PBE0-D3(BJ)/SMD//B3LYP-D4 with no outer waters gives the aqueous conversion of [Cr(C6H5O2)(H2O)4]²⁺ (octahedral, quartet, ligand bound by 1 phenolic O and 1 phenolic OH, protonated at coordinated phenolic O) to [Cr(C6H5O2)(H2O)5]²⁺ (octahedral, quartet, ligand bound by 1 phenolic O, protonated at phenolic O) (balanced by liquid water; ligand, in any protonation state: catecholate) (remark: not checked against measurements) a standard Gibbs energy difference (products − reactants) at 25 °C of -3.6 kJ mol⁻¹.

r2SCAN predicts that the 12 O atoms (those within 4 Å of the defect) at interstitial H (charge -1; as H on metal; nearest metals Ga at 1.5 Å, Ga at 2.4 Å, Ga at 3.1 Å, Ga at 3.2 Å and Ga at 3.3 Å) in non-crystalline Ga2O3 (remark: not checked against measurements; a learned potential made the glass; usually not the lowest form at this charge; without the cell's charged background, about 0.2 eV higher per unit of positive charge) has an average defect-induced change in the initial-state O 1s binding energy of the same atoms of -0.28 eV.

r2SCAN on r2SCAN+rVV10 geometries predicts that a surface Si atom (bonded to H and 2 Si, and to C of the adsorbate; 1.6 Å below the adsorbate-free surface's top heavy atom) beside reacted hexafluoroacetylacetone (enol) (inserted into a surface Si-Si bond) on Si(100)-(2×1) with one NH2 and one H coadsorbed on each dimer in a non-alternating arrangement along the row (coverage 0.85 per nm²) (remark: other products may be lower) has a ground-state Bader charge of Si of 1.16 e and a Q_Bader of Si (final state, incl. core-hole charge) of -0.03 e.

HSE06 gives interstitial H near the interface of pseudomorphic Al0.5Ga0.5N on GaN(0001) (2.6 Å into the Al0.5Ga0.5N from interface 2, the N face, (000-1), of GaN against Al0.5Ga0.5N, bonded to 1 Ga + 1 N at charge +1, bonded to 1 Al + 2 Ga at charge -1) (remark: one site in one model; shallow levels aren't counted) a stable charge state at the VBM of GaN of 1 e and a stable defect charge state at EF = EC of GaN of -1 e.

r2SCAN+rVV10 predicts that an N atom (in a molecule with no bond to the surface; bonded to 2 C and Hf; one of 4 alike) of intact adsorbed Hf(NEtMe)4 on silylated SiO2 (α-cristobalite, (101) face) with 2.4 –OSi(CH₃)₃ and 2.4 residual OH per nm² (coverage 0.61 per nm²) (remark: one of several forms of this termination) has a d_N-C of 1.45 angstrom, a d_N-Hf of 2.05 angstrom and a height above the topmost non-hydrogen atom of the adsorbate-free surface of 3.4 angstrom.

r2SCAN+rVV10 gives HfCp(NMe2)3 adsorbed on aminated monoclinic HfO2(001), with 3.8 bridging NH2 and 3.8 bridging OH per nm² (coverage 0.95 per nm², intact) (remark: not checked against measurements; the surface is metastable, as it has a lower form) an adsorption energy (negative if bound) of -1.09 eV.

HSE06 predicts that an interstitial H defect in the near-interface region of an amorphous Al2O3/bixbyite In2O3(001) stack (1.2 Å into the amorphous Al2O3 from interface 1, bonded to 1 O at charge +1, bonded to 2 In at charge -1) (remark: one site in one model; a metastable level; its depth differs with its charge; this method missed its lab check; includes rebonding) has an offset ΔQ of the potential energy minima in the configuration coordinate diagram, 0/-1 of 13.6 amu^½ Å.

RPBE//r2SCAN+rVV10 predicts that the reaction O-H* + AlMe3 → O-AlMe2* + CH4 (first ligand exchange) on GaN(0001), with OH on three in four of the top Ga atoms and H2O on the rest (1.05 nm² cell) (remark: not checked against measurements; other bonds change too; the polar slab has an unscreened field) has a ΔE_ads before reaction (negative if bound) of -0.17 eV.

r2SCAN on r2SCAN+rVV10 geometries gives a Si atom (in Cl5Si2; bonded to 2 Cl and Si, and to O of the surface) of the adsorbed product of the step O-H* + Si2Cl6 → O-Si(SiCl3)Cl2* + HCl (SiCl3 = trichlorosilyl) on GaAs(110) with one OH adsorbed at each top-layer Ga site and one H at each top-layer As site (coverage 0.74 per nm²) (remark: the surface is metastable, as it has a lower form; the product may have lower forms) a ground-state Bader charge of Si of 2.50 e, a Q_Bader of Si (final state, incl. core-hole charge) of 1.69 e and an extra electrons in the adsorbate's Bader volumes with the core hole relative to the ground state (overestimate of charge transfer) of 0.28.

r2SCAN+rVV10 predicts that Pca2_1 HfO2:(Gd,Si) with 12.5% Gd and 6.25% Si on the cation sublattice and 3.12% charge-compensating V_O on the O sublattice (stress-free, one quasi-random Hf26Gd4Si2O62 cell, uniform polarization reversal through the tetragonal structure) (remark: the polar phase is strongly distorted; includes an atom's hop to another site; the tetragonal structure is distorted) has a mean displacement of the anion sublattice relative to the cation sublattice of 0.422 angstrom and an effective anion charge averaged over the switching path of -1.94 e.

HSE06 gives the point defect Zn_Y in cubic Y2O3 (charge +1, spin 1, on the Y site with 6 O at a mean 2.28 Å, about C2 symmetry, nucleus: Zn with 4 O at 2.00 to 2.17 Å, part of the defect, 2.8 Å from the atom with the most spin) (remark: a lower, rearranged state exists; the isotropic part lacks core polarization) an isotropic part of the zinc-67 hyperfine coupling of -12.1 MHz and a ⁶⁷Zn anisotropic hyperfine constant b (A∥ = a + 2b) of -0.32 MHz.

PBEsol on HSE06 geometries gives the F_O–Si_Hf pair in zircon-type HfSiO4 (charge +2, spin 1/2, about C1 symmetry, nucleus: Si with 4 O at 1.57 to 1.67 Å, 1.67 Å from the atom with the most spin) a ∫(ρ↑ − ρ↓) dV over the atom's Voronoi cell of -0.011 electrons.

HSE06 predicts that near-interfacial oxygen vacancy in the SiO2/Ge(001) system (0.5 Å into the amorphous SiO2 from interface 1, total charge 0, reaction: Si-Ge + H2 → Si-H + H-Ge) (remark: one path at one site in one model; an end point may not be fully relaxed; may include a change elsewhere in the stack; more than one step, with one saddle converged; not checked against measurements) has a transition-state energy relative to the isolated neutral site and gas-phase H2 of 1.96 eV.

LC-ωPBE-D3(BJ)/SMD//B3LYP-D4 gives the HF2⁻-induced splitting of the Si–N bond of the water-solvated silicon nitride cluster Si(NH2)2(OH)-NHSiH3 (4 further explicit waters, etchant at 1 mol/L, associative path) (remark: this method missed its lab check) a relative Gibbs energy of the pre-reactive complex (25 °C, separated reactants as zero) of 6.3 kJ mol⁻¹, a first transition-state free energy referenced to the reactants at infinite separation (silicon–fluorine bond formation, 25 °C) of 31.7 kJ mol⁻¹, a G_rel of the 1st intermediate (adduct, T = 25 °C, referenced to separated reactants) of -32.7 kJ mol⁻¹, a Gibbs energy ΔG of transition state 2 (transfer of hydrogen) relative to the infinitely separated reactants at 25 °C of 33.5 kJ mol⁻¹, a second-intermediate free energy referenced to the free reactants (adduct, 25 °C) of 30.1 kJ mol⁻¹ and an Int3 adduct free energy vs. free reactants (25 °C) of 12.2 kJ mol⁻¹.

r2SCAN+rVV10 gives Hf-doped Sr4Ti3O10 (Ruddlesden-Popper phase, 2 Ti replaced per 2 formula units) (lowest arrangement found, stress-free, space group P21/c) (remark: not checked against measurements; the Ruddlesden-Popper cell can't hold tilts that may lower it; its symmetry isn't settled) an average Sr bond length of 2.695 angstrom, a minimum Sr bond distance d_min of 2.464 angstrom, an effective number of nearest neighbors around Sr of 9.4, a largest strontium shift from the ideal position of 0.14 angstrom, an average Ti bond length of 1.964 angstrom and a minimum Ti bond distance d_min of 1.936 angstrom.

LAK on r2SCAN geometries predicts that a Zn atom (bonded to 4 O at 1.85 to 2.11 Å) in amorphous phase of In-Ga-Zn-O with 2:3:1 cation stoichiometry (defect-free, quenched sample 6) (remark: such values missed their lab check; a learned potential made the glass) has a C_Q (e²qQ/h) of ⁶⁷Zn of 32.8 MHz.

PBE0-D3(BJ)//ωB97X-D3(BJ) predicts that the gas-phase reaction of WCl6 with (CH3)3CNH2 to form W((CH3)3CNH)Cl5 by proton transfer and HCl elimination (remark: the same calculation in ωB97M-V missed its lab check on activation energies) has an enthalpic barrier at 298 K from infinitely separated reactants along the singlet reaction path of 78.5 kJ mol⁻¹.

r2SCAN+rVV10//rev-vdW-DF2 gives SiH(CH3)3(ads) → Si(CH3)3(ads) + H(ads) on acetylacetonate-covered Mo(110) (2.3 ligands/nm²) (1.75 nm² cell, acac: acetylacetonate) (remark: the same calculation in rev-vdW-DF2 missed its lab check on clean surfaces' barriers; the layer has a lower arrangement that the search missed; the clean surface's value is doubtful; the clean surface's cell may differ in width) a TS energy shift, covered minus clean surface, gas-referenced of 0.36 eV.

PBEsol predicts that the band of the O-H stretch of OH bonded to Ga and Ti (one mode per cell) at the reacting site after the step O-H* + TiCl4 → O-TiCl3* + HCl on OH-terminated amorphous InGaZnO4 (6.9 OH nm⁻²) (1.2 nm² cell) (remark: not checked against measurements; one small patch, and a learned potential made the glass; the product may have lower forms; rough, from few k-points) has an IR intensity per cell summed over both in-plane directions of 59 km/mol.

optB88-vdW//rev-vdW-DF2 predicts that HI* → H* + I* on CO-precovered Ru(0001) (9.8 CO/nm²) (1.02 nm² cell) (remark: the same calculation in rev-vdW-DF2 missed its lab check on clean surfaces' barriers; the clean surface's value is doubtful; the saddle is mainly another motion than the bond's breaking) has a TS energy shift, covered minus clean surface, gas-referenced of 0.24 eV.

LC-ωPBE + transition-state theory with a kT/h prefactor gives a Si dangling bond (backed by three Si) near the interface of HfO2 on Si(001) (0.7 Å into the Si from interface 2, the lower (001) face of Si against HfO2, total charge 0, reaction: Si• + H2O → Si-OH + H) (remark: one path at one site in one model; the bonds that change differ from those named; the released atom ends up bonded, not free; only one step of a longer route, starting from an intermediate; not checked against measurements) a log10(k_reverse [s⁻¹]) at 125 °C, incl. ZPE of -9.0 and a log10(k_reverse [s⁻¹]) at 400 °C, incl. ZPE of 0.2.

r2SCAN on r2SCAN+rVV10 geometries predicts that a surface Si atom (bonded to Si and 4 Ti, and to W of the adsorbate; 0.1 Å below the adsorbate-free surface's top heavy atom) beside reacted WCl5 (split into Cl4W (on Si and Ti) and Cl (on Ti)) on bare C54-TiSi2(001) (coverage 0.64 per nm²) (remark: the thin slab distorts; the surface is metastable, as it has a lower form; other products may be lower) has a ground-state Bader charge of Si of -0.26 e and a Q_Bader of Si (final state, incl. core-hole charge) of -0.99 e.

LAK on r2SCAN geometries gives a Ga atom (bonded to 4 O at 1.83 to 1.89 Å) (the 2nd highest in coupling of 3 such) in a-Ga-Zn-O (cation ratio Ga:Zn = 2:1) (defect-free, quenched sample 7) (remark: such values missed their lab check; a learned potential made the glass) a ⁷¹Ga quadrupole coupling C_Q (eQV_zz/h) of 12.3 MHz.

r2SCAN-D4//ωB97X-D3(BJ) predicts that the gas-phase dissociative electron attachment e⁻ + AsCl2(hmds) → AsCl2⁻ + hmds (hmds: bis(trimethylsilyl)amido) (remark: not checked against measurements; a ground state's spin is unsure) has a thermodynamic energy threshold E_thr at 0 K of 1.33 eV.